First-principles data

formula  symmetry  case  theory  remark  result
I atom loss from gaseous PbI3 to form PbI2  -  -  B2GP-PLYP-D3(BJ)//ωB97X-D3(BJ)  not checked against measurements  bond dissociation energy (BDE) at 0 K 0.65 eV
the gas-phase dissociation SiCl(OEt)⁻ → Si(OEt)⁻ + Cl  -  -  ωB97M-V//ωB97X-D3(BJ)  not checked against measurements  energy of dissociation at 0 K 4.73 eV
[NbO(OH)3(H2O)2] dissolved in water  -  distorted octahedral coordination, spin singlet  ωB97M-V/SMD//B3LYP-D4 with no outer waters  -  energy of the highest occupied molecular orbital -10.739 eV; LUMO level (possibly a diffuse orbital) 0.610 eV; continuum solvation energy -180.0 kJ mol⁻¹; dipole magnitude 14.26 D
free-standing α-PbO2-type (Pbcn) TiO2(001) slab with 3 cation layers  -  hkl relative to a 4.5 Å × 5.5 Å × 4.9 Å cell, unpassivated  r²SCAN+rVV10  not checked against measurements; the k-mesh can miss a band edge  VBM depth below the mean vacuum level of the two faces 6.96 eV; mean electron affinity of the two faces 4.44 eV; theoretical electronic band gap (counting any surface states) 2.53 eV
Cl_O defect in a-Ga-Zn-O (Ga/Zn = 1/1)  -  O site, d(O–Ga) = 1.84, 1.89 Å and d(O–Zn) = 1.91 Å in the pristine structure, EF = E_CBM, chemical potentials from ½Cl2 and ½O2  HISS  a learned potential made the glass; not checked against measurements; one site in one model  defect formation energy E^f[X^q] for q = +1 3.01 eV
Ti-doped polar orthorhombic ZrO2 (Pca2₁) with Ti on 6.25% of cation sites  -  (001) film, -3% biaxial strain, Zr30Ti2O64 SQS cell, homogeneous polarization switching via Pbcm with O crossing the cation planes  r²SCAN  the same calculation in r2SCAN+rVV10 missed its lab check; real films switch at far lower fields  Ec (intrinsic, max. path slope, forward) 13.4 MV/cm; intrinsic Ec from the steepest slope of the path (backward) 13.2 MV/cm
dried amorphous SiO2, with strained, exposed Si and 1.4 free OH per nm²  -  reaction SiH4 → SiH3* + H*, 1.45 nm² cell  rev-vdW-DF2//r²SCAN+rVV10  r2SCAN+rVV10 missed its lab check on barriers; one patch of a glass that a learned potential made; the slab has a lower form  ETS − EIS, with the adsorbed state as initial state (IS) 0.38 eV; saddle-point energy relative to the isolated reactants 0.08 eV
In-substituted wurtzite GaN (33.3% cation-site substitution)  -  (0001) film, equibiaxial strain -1%, one SQS realization (Ga32In16N48), single polarization domain  r²SCAN  not checked against measurements  e33 0.78 C m⁻²; e31 -0.57 C m⁻²; e15 -0.39 C m⁻²; e31,f -0.80 C m⁻²
Ni_4 cluster on graphene  -  lowest-energy isomer identified, without surface reaction  PBEsol  the same calculation in r2SCAN+rVV10 missed its lab check  binding energy per atom relative to isolated adatoms (positive = bound) 1.04 eV; E_(N−1) + E1 − EN (adsorbed clusters and isolated adatom) 2.00 eV; energy per atom relative to the bulk metal 2.32 eV; energy released per atom on forming the adsorbed cluster from free gas-phase atoms (positive if exothermic) 3.13 eV; fragmentation energy into adsorbed clusters of 2 and 2 atoms 3.33 eV
a-InGaZnO4 at a low density of 4.75 g/cm³  -  Zn atom (bonded to 4 O; 3.51 Å from the defect) at interstitial H (charge -1; as H on metal; nearest metals Ga at 1.6 Å, In at 2.3 Å, Zn at 2.7 Å, Ga at 3.0 Å and Ga at 3.0 Å)  r²SCAN  such values missed their lab check; a learned potential made the glass; usually not the lowest form at this charge; includes a lasting rearrangement of the glass  ⁶⁷Zn C_Q 21.6 MHz; EFG asymmetry parameter η 0.34
monoclinic HfO2  -  interstitial N atom, charge +2, spin 1/2, about C1 symmetry, nucleus: Hf with 7 O at 2.06 to 2.27 Å and 1 N at 2.40 Å, 2.4 Å from the atom with the most spin  HSE06  -  ∫(ρ↑ − ρ↓) dV over the atom's Voronoi cell -0.007 electrons; integrated p spin density inside the atomic PAW sphere -0.001 electrons; d-orbital spin population in the atom's PAW sphere -0.006 electrons
gas-phase ion-pair formation e⁻ + Ga(OEt)3 → Ga(OEt)2⁻ + OEt⁺ (rearranged) + e⁻  -  -  r²SCAN-D4//ωB97X-D3(BJ)  not checked against measurements  thermodynamic energy threshold E_thr at 0 K 7.75 eV
bcc W(110)/melt-quenched WO2/bcc W(110) junction with a WO2 thickness of about 7 Å  -  ground state among 3 small samples only, first-named layer at the bottom, close-packed rows parallel across the stack  r²SCAN  a learned potential made the glass; the film has reacted with the leads  net Bader charge of the lower W normalized to interface area 4.8 e/nm²; electrons lost per unit area by the WO2 (Bader analysis, negative if gained) -9.9 e/nm²; areal Bader charge density of the top W 5.1 e/nm²
gaseous InH2(OH2)⁻  -  in loosely held pieces, anion of: aquadihydridoindium  ωB97M-V//ωB97X-D3(BJ)  -  spin multiplicity of the ground state 1
gas-phase conversion of MoOCl4 to MoO(CH3O)Cl3 via protonolysis by CH3OH with release of HCl  -  -  ωB97M-V//ωB97X-D3(BJ)  this method missed its lab check on transition metals' reaction enthalpies  H(products) − H(reactants) at 298 K -42.2 kJ mol⁻¹; ΔG_rxn (100 °C, 1 bar) -36.6 kJ mol⁻¹; ΔG_rxn (200 °C, 1 bar) -35.0 kJ mol⁻¹; ΔG_rxn (300 °C, 1 bar) -33.4 kJ mol⁻¹; ΔG_rxn (400 °C, 1 bar) -32.0 kJ mol⁻¹
amorphous indium zinc oxide with an atomic In:Zn ratio of 1:5  -  O atom (bonded to 1 In and 3 Zn at 1.89 to 2.41 Å), defect-free, melt-quenched sample 2  HSE06 on r²SCAN geometries  such values missed their lab check; a learned potential made the glass  oxygen-17 quadrupolar coupling C_Q 3.97 MHz
the aqueous cleavage of the Si-N bond of Si(NH2)3-N(SiH3)2 (a cluster model of silicon nitride) by H2F3⁻  -  3 further explicit waters, etchant at 1 mol/L, associative path  ωB97M-V/SMD//B3LYP-D4  this method missed its lab check; in ωB97M-V/SMD it lies below a neighboring minimum, so is no barrier from that side  Gibbs free energy change from the isolated reactants to the second transition state (hydrogen transfer) at 25 °C -0.4 kJ mol⁻¹
aqueous cleavage of the Si-O bond of Si(OH)2-O in the ring Si(OH)2O(SiH2O) (a cluster model of strained SiO2) by HF with H3O⁺  -  associative reaction path, 1 M etchant as a preformed complex, 3 added explicit waters  ωB97M-V/SMD//B3LYP-D4  this method missed its lab check  Gibbs free energy of the reactant complex relative to the separated reactants at 25 °C 28.1 kJ mol⁻¹; Gibbs free energy of the first transition state (Si-F bond formation and 2 H transfers) relative to the separated reactants at 25 °C 35.9 kJ mol⁻¹; G(adduct intermediate) − G(separated reactants) at 25 °C -12.0 kJ mol⁻¹; Gibbs free energy of the product complex relative to the separated reactants at 25 °C -96.5 kJ mol⁻¹
C substituting for Si at the Σ5 (310)[001] symmetric tilt grain boundary in fluorite CoSi2  -  areal solute density 1.12 atoms/nm²  r²SCAN  not checked against measurements; a lower structure may exist  segregation energy relative to the equivalent site in bulk CoSi2 (negative if bound), most stable site -2.13 eV
clean (0001) surface of ruthenium  -  reaction Si(OH)(OtBu)3 → C12H27O4Si* + H* (by O-H scission; Si(OH)(OtBu)3 = tris(tert-butoxy)(hydroxy)silane), cell footprint 1.01 nm²  optB88-vdW//r²SCAN+rVV10  r2SCAN+rVV10 missed its lab check on barriers; crowded by its periodic images  ETS − EIS, with the adsorbed state as initial state (IS) 0.61 eV; saddle-point energy relative to the isolated reactants -1.09 eV
cubic Cu  Fm-3m  freestanding 0.57-nm-diameter nanowire oriented along the [111] direction, 14 atoms in one repeat length  RPBE on rescaled r²SCAN geometries  not checked against measurements  energy ΔE above the bulk crystalline phase (T = 0 K) 0.758 eV atom⁻¹; excess energy normalized by the nominal surface area at 0 K 1.44 J/m^2
a-HfO2 on a-Al2O3  -  Al atom (bonded to 4 O at 1.71 to 1.72 Å; 2.2 Å from the defect's centre; 1.5 Å into the amorphous Al2O3 from the interface) at an O vacancy (charge +2; 1.9 Å into the amorphous Al2O3 from the interface) in a stack  HSE06 ΔSCF  atoms' shifts narrowly missed their lab check; one small model of the interface; includes a wider rearrangement of the stack; the frozen core made Al's shifts 12% off in test molecules  Al 2p core-electron binding energy shift (ΔCEBE), zeroed at the interior average of the amorphous Al2O3 film without the defect -0.06 eV
CH3C(C)CH3 + O → CH3C(C)CH2 + OH reaction with all species adsorbed on W(110)  -  -  rev-vdW-DF2  not checked against measurements  ΔrE for separately adsorbed species 0.59 eV
monoclinic WO3  P2_1/c  C on the W site  HSE06  -  distance between C and its nearest neighbor O in the +2 charge state 1.25 Å; displacement of C from the lattice site in charge state +2 1.50 Å; distance between C and its nearest neighbor O in the -2 charge state 1.26 Å; displacement of C from the lattice site in charge state -2 1.25 Å
SiH3 adsorbed on Co/Si-terminated CoSi(100) precovered with 20.5 Co per nm²  -  1.17 nm² cell  rev-vdW-DF2  this method missed its lab check on clean surfaces; an adsorbed state may be short-lived  formation energy relative to SiH4(g) and H2(g) -2.15 eV; ΔE_ads relative to the clean surface (positive = weaker adsorption) -0.94 eV
anosovite-type Ta3N5  -  interstitial Cr atom, chemical potentials referenced to the elemental phases  HSE06  a lower state may be missing; a hybrid suits this metal reservoir poorly; not checked against measurements  energy of defect formation with the Fermi level at the gap centre -1.45 eV; equilibrium charge state for a mid-gap Fermi level 2 e; defect formation energy at the valence band maximum (q = +3) -4.58 eV; defect formation energy at the valence band maximum (q = +2) -3.72 eV; defect formation energy at the valence band maximum (q = +1) -1.46 eV
gas-phase dissociation MgHEt → MgH + C2H5  -  -  PBE0-D3(BJ)//ωB97X-D3(BJ)  not checked against measurements  bond dissociation energy (BDE) at 0 K 2.22 eV
a-SiCN:H with 39 at.% H (modeled as Si36N22C28H54)  -  one Ne atom  transition-state theory on PBE0-D3(BJ) on r²SCAN+rVV10 geometries  not checked against measurements; the glass is a bond-switching model; uncertain by an order of magnitude or more; a real film may be far more permeable  log10 permeability in mol/(m s Pa) at 25 °C (dilute-gas limit, median of 5 cells) -16.5; log10 permeability in mol/(m s Pa) at 200 °C (dilute-gas limit, median of 5 cells) -15.4; log10 permeability in mol/(m s Pa) at 400 °C (dilute-gas limit, median of 5 cells) -14.8
reaction [MnCl(H2O)5]²⁺ ⇌ [MnCl(OH)(H2O)4]⁺ + H⁺ in aqueous solution  -  -  PBE0-D3(BJ)/SMD//B3LYP-D4 with 12 explicit outer waters  the same calculation in ωB97M-V/SMD missed its lab check; the method's mean absolute error on like measurements is 2.2 log units  −log Ka at 25 °C -0.4
amorphous In2O3  -  O atom (bonded to 3 In; 2.85 Å from the defect) at interstitial H (charge -1; as a hydroxyl; nearest metals In at 2.3 Å, In at 2.6 Å, In at 2.7 Å, In at 2.8 Å and In at 3.0 Å)  LAK on r²SCAN geometries  such values missed their lab check; a learned potential made the glass; it may ionize in a larger cell; metals trap two of the electrons, and in HSE06 such forms are almost never as stable as charge +1; includes a lasting rearrangement of the glass  oxygen-17 quadrupolar coupling C_Q 5.30 MHz
surface-bound Si atom on a slab of RhAl(110) with Al and Rh in the top layer  -  Si areal density 1.3 nm⁻², minimum-energy site  rev-vdW-DF2  -  largest atomic displacement in the host lattice 0.11 Å; elastic strain energy stored in the host lattice 0.23 eV
cubic Co  Fm-3m  interstitial B atom, ferromagnetic, lowest-energy site, B coordinated by 6 Co, referenced to B2H6 with H2 released  RPBE  this method missed its lab check on heats of solution  solution energy without ZPE correction 0.46 eV; solution energy E_sol including zero-point energy 0.15 eV